DFT results

crystal  space group  case  theory  remark  result
isolated Si⁰–Ga⁰ atom pair  -  lowest electronic state found, relative to the separate atoms  scalar-relativistic CCSD(T)  not checked against measurements; less sure, as one determinant describes the pair poorly  two-body interaction energy at 0.6 Å separation 497.8 eV
interstitial S at an asymmetric Σ75 (3 -4 0)/(2 -11 10) GB in fcc Cu, 52.2°  -  site ranked 9 of 62 from the most stable by a learned potential, 1.04 solute atoms per nm²  DFT-r2SCAN  not checked against measurements; the solute changed the boundary's structure  energy of segregation from the most favorable bulk Cu site (negative for exothermic segregation) -0.82 eV
amorphous InGaZnO4 with a low mass density of 5.24 g cm⁻³  -  In atom (bonded to 6 O at 2.13 to 2.37 Å), defect-free, quenched sample 8  LAK on r2SCAN geometries  such values missed their lab check, which had only other elements; a learned potential made the glass  QCC C_Q for In-115 137 MHz
bond scission of adsorbed MoO2F2 that gives MoOF2* and O* on molybdenum (321)  -  -  rev-vdW-DF2  this method puts whole depositions too far uphill  ΔEr (each adsorbed species calculated separately) -0.29 eV
isolated Cl⁰–Te⁰ atom pair  -  lowest electronic state found, head-on collision, by centre-of-mass energy  scalar-relativistic r2SCAN  not checked against measurements  closest-approach distance at 1000 eV 0.589 Å; closest-approach distance at 3000 eV 0.3964 Å
α-quartz SiO2  P3221  hydrogen–arsenic defect pair (H_i–As_Si), charge 0, C1 symmetry, local vibrational mode: the highest of 4, mainly a stretch of O-H  DFT-r2SCAN  the neighbours' giving way would lower it by roughly 2%  v = 0 → 1 transition wavenumber in this mode's one-dimensional anharmonic potential 3354 cm-1; anharmonic v = 0 → 2 transition wavenumber 6463 cm-1; anharmonic fundamental frequency with H replaced by D 2491 cm-1; anharmonicity-corrected H/D isotopic wavenumber ratio 1.347; relative anharmonic shift from the harmonic wavenumber -6.3 %
α-Al2O3  R-3c  Mg on Al's site next to a vacancy of O, charge 0, spin 1/2, about C1 symmetry, nucleus: Mg with 5 O at 1.94 to 2.08 Å, part of the defect, 3.28 Å from the atom with the most spin  r2SCAN on HSE06 geometries  the isotropic part lacks core polarization  ²⁵Mg Fermi contact term a_iso -19.9 MHz; ²⁵Mg axial hyperfine parameter b (A∥ = a + 2b) -2.22 MHz
free-standing (111) slab of polar orthorhombic (Pca21) HfO2 with 2 cation layers  -  polar axis c, bare  r2SCAN+rVV10  not checked against measurements; the k-mesh can miss a band edge  ionization energy I at the face with positive polarization charge 6.46 eV; E_vac − E_VBM at the negative polar surface 7.28 eV; electron affinity (positive polarization face) 2.16 eV; Eea (negatively polarised face) 2.99 eV; computed Eg (counting any surface states) 4.30 eV
sublimation 1/4 Zn4(C5H9O)4(Et)4(s) → ZnC7H14O(g) (C5H9O has SMILES [O-]C1CCCC1)  -  molecular crystal, space group P21, 2 formula units per primitive cell  rev-vdW-DF2  this method missed its lab check on differences between like compounds; this functional's sublimation energies depend on the pseudopotentials  sublimation energy at 0 K without ZPE 161.1 kJ/mol; enthalpy of sublimation at 298 K, estimated as the static sublimation energy minus 2RT 156.1 kJ/mol
gaseous SnF(OH)3  -  name: fluorotrihydroxotin  r2SCAN-D4//ωB97X-D3(BJ)  not checked against measurements  vertical IE 11.17 eV; ionization energy (adiabatic) 10.67 eV; vertical electron affinity 0.54 eV; adiabatic electron affinity (AEA) 1.52 eV; anion vertical detachment energy 2.97 eV
gas-phase reaction SiH2I2 + H2O → SiH2I(OH) + HI  -  -  ωB97M-V//PBE0-D3(BJ)  not checked against measurements; the barrier from the reactants' complex may be much higher  enthalpy of activation at 298 K (one step, relative to separated reactants) 41.4 kJ/mol; single-step Gibbs energy of the transition state relative to separated reactants at 298 K and 1 bar 86 kJ/mol; single-step Gibbs energy of the transition state relative to separated reactants at 500 K and 1 bar 116 kJ/mol; single-step Gibbs energy of the transition state relative to separated reactants at 700 K and 1 bar 146 kJ/mol
gas-phase reaction SiCl3(OSiMe3) → SiCl3 + OSiMe3  -  -  ωB97M(2)//PBE0-D3(BJ)  not checked against measurements  BDE at 298 K 576.9 kJ/mol
ferroelectric NbLiO3  R3c  lithium-site antimony, with the pure elements as reservoirs  rev-vdW-DF2 with HSE06 band edges  an unsure finite-size correction; not checked against measurements  formation energy for EF in the middle of the band gap 1.32 eV; most stable charge state with the Fermi level at midgap 4 e
NO adsorbed on amorphous Si3N4 with 4.3 NH2 and 4.3 NH per nm²  -  coverage 0.86 per nm², intact  r2SCAN+rVV10  one small patch, and a learned potential made the glass; the surface is metastable, as it has a lower form  surface preparation energy (distortion to the adsorption geometry) 0.02 eV; adsorbate deformation energy 0.01 eV; interaction energy of the deformed adsorbate and surface -0.37 eV; nonlocal vdW term of the adsorption energy -0.14 eV; ΔZPE of adsorption 0.02 eV; ω_max of the adsorbate (harmonic) 1816 cm-1
CaF2  Fm-3m  interstitial oxygen  DD-RSH-CAM  the guest may have taken a host atom's site  nearest-neighbour O–F distance, charge state -1 2.21 Å; nearest-neighbour O–Ca distance, charge state -2 2.14 Å
C2H2 adsorption on Ni-terminated δ-Ni2Si(100), axes ordered b < a < c  -  -  detailed balance with unit sticking on rev-vdW-DF2  this method missed its lab check on binding energies  log10 k_des(200 °C) in s⁻¹ -4.4; log10 k_des(300 °C) in s⁻¹ -0.6; log10 k_des(400 °C) in s⁻¹ 2.0